DFT results

At the ωB97X-V level, the gas-phase reaction MoCl5 + Si(NH2)4 → Mo(NHSi(NH2)3)Cl4 + HCl (second reactant: a molecular model of an amino group; surface modeled: silicon nitride) (remark: the new group bends back onto the metal, which a surface may not allow) shows a Mo-N distance (new bond, first product) of 1.90 angstrom, a first-product Mayer bond order for the newly created Mo–N bond of 1.21 and a Hirshfeld charge of Mo in the first product of 0.69 e.
According to ωB97X-D3(BJ), the gas-phase ligand exchange Mo((CH3)3CN)2(N(CH3)2)2 + Si2H6 → MoH((CH3)3CN)2(N(CH3)2) + CH3N(CH3)SiH2SiH3 has a length of the first reactant's molybdenum–nitrogen bond undergoing reaction of 1.96 angstrom, a MBO of the reacting Mo–N bond in reactant 1 of 0.81, a first reactant's Hirshfeld charge on molybdenum of 0.76 e, a Si–H interatomic distance for the bond undergoing reaction in the second reactant of 1.49 angstrom, a MBO of the reacting Si–H bond in reactant 2 of 0.95 and a Hirshfeld charge of the reacting Si atom in the second reactant of 0.2 e.